DFT results

| Compound | Space group | System | Theory | Remark | Surface energy [J/m²] |
|---|---|---|---|---|---|
| Ni₂Cu₁₃ (0 0 1) | P-1 | 13.9 Å film | DFT-r2SCAN | - | 2.24 |
| Ag₂Cu₇ (1 0 0) | C2/m | 5.2 Å film | MACE-MPA-0 (machine-learned potential) | - | 1.14 |
| Cs₂KCrBr₆ (1 1 0) | Fm-3m | 11.8 Å film | SevenNet-0 (machine-learned potential) | - | 0.11 |
| FeCo₂Ni (11-20) | R3m | 4.9 Å film | PET-OMat-S (machine-learned potential) | - | 2.41 |
| Ta₄Mo (0001) | R-3m | 4.7 Å film | MS0 | - | 3.29 |
| ScFeAl2 | P4/mmm | (110) surface, 4.1 Å film | rMS-RPBEl | doubtful: it includes the strain energy of another functional's geometry | 1.38 |
| Ti₅S₄ (1 1 0) | I4/m | 19.7 Å film | DFT-PBEsol | - | 0.74 |
| K₂LiGaAs₂ (1 1 0) | Cmce | 14.4 Å film | r2SCAN+rVV10+SOC | - | 0.56 |